Simulation summary

Ca2CdAsBi(100) surface (space group Cmc21, #36), 6.7 Å thick film | HISS+SOC | electron affinity 3.64 eV
MgLuAlO4 (magnesium lutetium aluminum oxide) (space group R3m, #160), (11-20)-oriented surface, 6.7 Å thick film | r2SCAN+D3(BJ) | electron affinity 1.79 eV
ordered HgSe0.5Te0.5(100) surface (space group Pmn21, #31), 9.0 Å thick film | mBEEF | electron affinity 4.45 eV
CaBiO2I(110) surface (space group Cmcm, #63), 20.9 Å thick film | TM | electron affinity 2.41 eV
ordered YAs0.5Sb0.5(11-20) surface (space group P63/mmc, #194), 8.3 Å thick film | r2SCAN | electron affinity 3.84 eV
K3InBr4 (potassium indium bromide) (space group I4/mmm, #139), (100)-oriented surface, 16.3 Å thick film | r2SCAN | electron affinity 1.84 eV
InAl2P2As(10-10) surface (space group P63mc, #186), 10.4 Å thick film | LDA | electron affinity 4.21 eV
ordered In0.5Ga0.5S (space group P63mc, #186), ultrathin sheet, 2 layers thick | PBEsol+D3(BJ) (remark: doubtful) | electron affinity 4.98 eV
SrMnPdAs2 (strontium manganese palladium arsenide) (space group I-4m2, #119), (100)-oriented surface, 4.2 Å thick film | LDA+SOC | electron affinity 4.63 eV
In5As4Sb (space group Imm2), (100) surface, 6.6 Å film | r2SCAN | electron affinity 4.38 eV
NbS2Br2, ultrathin sheet | r2SCAN | electron affinity 4.02 eV
perovskite zinc metagermanate(100) surface (space group Pnma, #62), 10.1 Å thick film | r2SCAN | electron affinity 4.73 eV
ordered Sb2Se1.5Te1.5, ultrathin sheet | LDA (remark: doubtful) | electron affinity 4.94 eV
MoSSe (space group Pmma), sheet, 2 layers | rev-vdW-DF2 | electron affinity 4.36 eV
AcAt3, (0001)-oriented slab, ≈12-Å-thick layer | optB86b-vdW | electron affinity 3.28 eV
CdAs2 (cadmium diarsenide) (space group P41212, #92), (001)-oriented surface, 15.4 Å thick film | HISS | electron affinity 3.12 eV
BaFeTeO6 (space group P312), (11-20) surface, 7.6 Å film | HSE06 (remark: doubtful: the k-mesh, or the interpolation on it, may be too coarse) | electron affinity 7.23 eV
CmCl3 (space group P63/m), (0001) surface, 10.3 Å film | HSE06 | electron affinity 2.57 eV
ScNbO4 (scandium niobate) (space group C2/m, #12), (100)-oriented surface, 12.3 Å thick film | r2SCAN | electron affinity 4.39 eV
HgSe (mercury selenide) (space group Pmmn, #59), (100)-oriented surface, 4.3 Å thick film | LDA | electron affinity 4.28 eV
Ag2AlBO4(100) surface (space group I-4, #82), 9.6 Å thick film | optPBE-vdW | electron affinity 4.58 eV
Sn3Se3S, neutral Sn-on-Se antisite (2-fold site) in a sheet, 28-atom cell | N12-SX (remark: doubtful) | electron affinity 3.92 eV
MgHg2Se3 (magnesium mercury selenide) (space group Imm2, #44), (100)-oriented surface, 10.8 Å thick film | r2SCAN+D3(BJ) | electron affinity 4.51 eV
LiAlSe2 (space group Pna21), (010) surface, 4.1 Å film | MGGAC | electron affinity 2.41 eV
beta-copper(I) iodide (space group P-3m1, #164), ultrathin sheet, 3 layers thick | v2-sregTM | electron affinity 2.89 eV [observed: CuI (F-43m): electron affinity = 3 eV]
MgS (magnesium sulfide) (space group P42/mnm, #136), (101)-oriented surface, 10.5 Å thick film | HSE12 | electron affinity 2.70 eV
RhAl3S6 (rhodium aluminum sulfide) (space group R-3, #148), (11-20)-oriented surface, 6.0 Å thick film | PBEsol | electron affinity 5.57 eV
intermetallic Ca5Pb3(10-11) surface (space group P63/mcm, #193), 10.4 Å thick film | PBEsol | electron affinity 2.24 eV
Sn2Si5C(010) surface (space group Cm, #8), 3.9 Å thick film | PBEsol | electron affinity 4.27 eV
CsHSe, (100)-oriented slab, film thickness ~10 Å, plane indexed on the ordered lattice | optB86b-vdW | electron affinity 1.78 eV
KNaGe2As2, (11-20)-oriented slab, ~8 Å thick, outermost Na replaced by Ag | HSE06 (remark: doubtful: the cells may differ in a second way, such as a distortion that only some of them made, so their differences needn't come from the stated change) | electron affinity 2.61 eV
NaAlF4 (sodium tetrafluoroaluminate) (space group Cmcm, #63), (110)-oriented surface, 3.5 Å thick film | HSE06 | electron affinity 1.68 eV